DFT results

## Mo(110) (clean surface), inhibitor layer of trichloro(propyl)silane (bound by Si(nPr)Cl3 → SiC3H7* + 3 Cl*), 1.54 nm² slab cell, inhibitor loading 0.7 molecules/nm²
r²SCAN+rVV10 results
remark: the first product reacted further
mean silicon-molybdenum bond length to the surface: 2.62 Å
average Bader charge on each molecule's largest adsorbed fragment: -0.29 e
supercell dipole moment change from the uninhibited surface, positive when the positive end points to the vacuum: 0.37 e Å